Calculated properties

We ran r²SCAN on Zn2Sc2O5 (space group R3m, #160) and found that its lattice thermal conductivity along the most conductive direction at room temperature (r2SCAN) is 11.79 W/(m·K).
When Zn3BeSi2O8 (space group C2, #5) is calculated with r²SCAN, the net magnetic moment μ is 0.0 Bohr magnetons per atom.
When TiMo2C2 (space group P-3m1, #164) is calculated with isotropic Eliashberg theory in r2SCAN, the superconducting Tc within the isotropic approximation to Eliashberg theory is 1.0 K.
When MgZnBr4 (space group P21/c) is calculated with HSE06, the theoretical VBM–CBM gap is 4.8 eV.